First-principles data

Task: estimate the DFT (r2SCAN) result for V_Ga near the SiO₂/GaN interface on the polar faces of GaN (5.9 Å into the GaN from interface 1, the Ga face, (0001), of GaN against SiO2, at a site bonded to 4 N) (remark: one site in one model; a metastable level in HSE06; the defect moves or rebonds away from this site; not converged with the cell's size; an unsure charge correction; the same calculation in HSE06 missed its lab check).
Answer: +3/0 trap level above the GaN valence band edge 0.12 eV

Q: What does TASK give for near-interface V_N, Si₃N₄ on the polar faces of GaN (1.4 Å into the amorphous Si3N4 from interface 2, the N face, (000-1), of GaN against Si3N4) (remark: one site in one model; the same calculation in HSE06 missed its lab check)?
A: The +1/-1 trap level above the GaN valence band edge is 2.34 eV.

Q: What does TASK give for interstitial oxygen close to the interface between Al₂O₃ and GaN(0001) (5.4 Å into the GaN from interface 2, the N face, (000-1), of GaN against Al2O3, bonded to 4 Ga at charge +2, bonded to 2 Ga + 1 N at charge 0) (remark: one site in one model; includes a wider rearrangement of the stack; the defect moves or rebonds away from this site; the same calculation in HSE06 missed its lab check)?
A: The +2/+1 trap level above the GaN valence band edge is 1.03 eV and the +1/0 trap level above the GaN valence band edge is 1.29 eV.

Q: What does DFT (r2SCAN) give for an O vacancy near the interface of Al2SiO5 on GaN(0001) (0.8 Å into the amorphous Al2SiO5 from interface 1, the Ga face, (0001), of GaN against Al2SiO5) (remark: one site in one model; a lower structure may be missing; the same calculation in HSE06 missed its lab check)?
A: The +2/+1 trap level above the GaN valence band edge is 1.81 eV.

Task: estimate the HISS result for interstitial hydrogen close to the interface between HfO₂ and GaN(0001) (4.6 Å into the amorphous HfO2 from interface 2, the N face, (000-1), of GaN against HfO2, bonded to 1 O at charge +1, bonded to 3 Hf at charge -1) (remark: one site in one model; one charge is only metastable; the H stays a proton, with its electrons on the stack's own atoms; the same calculation in HSE06 missed its lab check).
Answer: +1/0 trap level above the GaN valence band edge 4.39 eV